First-principles data

We ran PET-OMAD-S (machine-learned potential) on Cs3TaS2Se2 (space group Fmm2) and found that its compression modulus is 16 GPa.

We ran MS0 on TaNb2Al (space group P4/mmm) and found that its DOS near E_F (about ±0.2 eV) is 0.632 states/eV per atom.

We ran DFT-PBEsol on the barium strontium germanide BaSrGe (space group F-43m) and found that its G_Hill is 11.44 GPa, its Young's modulus (Voigt–Reuss–Hill average) is 29.80 GPa, its single-crystal elastic constant C11 is 51.50 GPa, its single-crystal elastic constant C12 is 12.04 GPa, its single-crystal elastic constant C44 is 7.81 GPa and its Poisson's ratio (Hill) is 0.303.

When NbAg3Au (space group Cm) is calculated with r2SCAN+SOC, the DOS near E_F (about ±0.4 eV) is 0.732 states/eV per atom and the mixing energy relative to NbAu4 and NbAg4 in the I4/m structure is -45.40 meV/atom.

We ran DFT (r2SCAN) on Ba3Sc3Ge2SbO14 (space group P321) (remark: without LO-TO splitting) and found that its highest phonon wavenumber at q = 0 (without LO–TO splitting) is 815 1/cm.

We ran r2SCAN0 on the lead zinc oxide PbZn3O4 (space group P-4m2) and found that its calculated band-gap energy is 2.50 eV.

We ran DFT (r2SCAN) on intermetallic Ta5Re (space group P4/mmm) and found that its cell volume per atom is 17.4 Å³ per atom.

When Ga2As2STe5 (space group R3m) is calculated with BEEF-vdW, the DOS near E_F (about ±0.2 eV) is 0.262 states/eV per atom.

When SiSn (space group P63mc) (-1.5% equibiaxial strain in (0001)) is calculated with DSH, the calculated band-gap energy is 0.89 eV.

We ran hybrid DFT (HSE06) on In2Al3P4As (space group R3m) and found that its calculated band-gap energy is 1.33 eV.

When B4P2AsSb (space group R3m) (under an applied pressure of 6 GPa) is calculated with N12-SX, the calculated E_g (direct) is 2.587 eV.

We ran MACE-MPA-0 (machine-learned potential) on intermetallic RuIr3 (space group Pm-3m) and found that its highest Γ-point phonon frequency of the simulation cell is 205.1 1/cm.

When the lithium cadmium tin bromide Li2CdSnBr6 (space group R3) ((10-10) in-plane biaxial strain of +1.5%, no out-of-plane cell relaxation) is calculated with MACE-MPA-0 (machine-learned potential), the minimum optical phonon frequency ω_min at the Γ point (imaginary modes negative) is 32.47 1/cm.

When the magnesium mercury tin phosphide MgHgSn2P4 (space group I-4) is calculated with PET-OMAD-S (machine-learned potential), the E_form is -0.14 eV per atom.

We ran r2SCAN+D3(BJ) on WZrS2Se2 (space group P3m1) and found that its calculated band-gap energy is 0.00 eV.

We ran hybrid DFT (HSE06) on MgScTiCSn (space group Pmmm) and found that its minimum optical phonon frequency ω_min at the Γ point (imaginary modes negative) is 126.5 1/cm.

We ran G0W0+BSE on CsZn2BO3Cl2 (space group R32) ((0001) in-plane biaxial strain of -1.5%, no out-of-plane cell relaxation) and found that its electron–hole binding energy of the lowest direct excitonic state is 1.055 eV, its energy of the lowest optically active exciton is 6.220 eV and its RI at 589 nm (incl. excitons) is 1.610.

We ran DFT (r2SCAN) on SiC (space group C2/m) (-2.4% uniaxial strain along [100]) and found that its minimum optical phonon frequency ω_min at the Γ point (imaginary modes negative) is 226.0 1/cm.

When KRbRuSe2Cl4 (space group I-4m2) is calculated with DFT (LDA) (remark: doubtful: it includes the strain energy of another functional's geometry), the E_form is -0.97 eV per atom.

When Ca2ZrTiO6 (space group C2/m) (on the lattice of Sr2ZrTiO6) is calculated with DFT (r2SCAN), the calculated E_g (direct) is 3.150 eV.

When Kr (space group P63/mmc) (under an applied pressure of 1 GPa) is calculated with HSE06+D3, the relative volume variation is -23.62 %.

When Te2O3F2 (space group P-1) is calculated with HSE06+D3(BJ), the calculated band-gap energy is 4.77 eV.

When SrPtPb3 (space group I4mm) (at 5 GPa) is calculated with MACE-MPA-0 (machine-learned potential), the cell volume per atom is 27.8 Å³ per atom.

We ran hybrid DFT (HSE06) on NbRh3Ga2 (space group P4/mmm) and found that its E_form is -0.86 eV per atom.

When Be3CdSe2Te2 (space group Fmm2) is calculated with PBEsol+D3(BJ) (remark: doubtful: it includes the strain energy of another functional's geometry), the E_form is -0.41 eV per atom.

We ran DFT (r2SCAN) on half-Heusler TiCoAs (space group F-43m) and found that its G_Hill is 99.93 GPa, its Young's modulus (Voigt–Reuss–Hill average) is 252.6 GPa, its single-crystal elastic constant C11 is 306.1 GPa, its single-crystal elastic constant C12 is 114.4 GPa and its single-crystal elastic constant C44 is 102.7 GPa.

When HfAg2 (space group P4/nmm) (at 7.5 GPa) is calculated with DFT-PBEsol, the cell volume per atom is 17.4 Å³ per atom.

When Ba2Ag5LaSe5S (space group Cm) (+1% biaxial strain in the (010) plane, other dimensions held) is calculated with PET-OMat-S (machine-learned potential), the strain energy is 1.632 meV/atom and the avg. in-plane stress (+ = tension) is 0.953 GPa.

When NiSi2 (space group Fm-3m) (+2.25% biaxial strain in the (110) plane) is calculated with DFT (r2SCAN), the density ρ is 4.756 g/cm3, the mean nearest-neighbor separation is 2.339 Å, the minimum first-shell distance around Si is 2.339 Å, the longest Si bond length in the first coordination shell is 2.369 Å and the out-of-plane strain ε_⊥ for the (110) orientation is -1.679 %. When unstrained NiSi2 (Fm-3m) is measured, the density is 4.83 g/cm³.

We ran r2SCAN+D3(BJ) on CuAgBr2Cl2 (space group C2) (remark: not the ground state; doubtful) and found that its polycrystalline shear wave velocity is 1.365 km s⁻¹ and its Debye temperature Θ_D from the average sound velocity is 155.5 K.

We ran rVV10 on Ga3Al3TeSe2S3 (space group P31m) (-1% biaxial strain in the (0001) plane) (remark: without LO-TO splitting) and found that its highest phonon wavenumber at q = 0 (without LO–TO splitting) is 406 1/cm.

We ran MACE-MPA-0+D3(BJ) (machine-learned potential) on Ba2GaSbO6 (space group Fm-3m) (remark: without LO-TO splitting) and found that its highest phonon wavenumber at q = 0 (without LO–TO splitting) is 692 1/cm.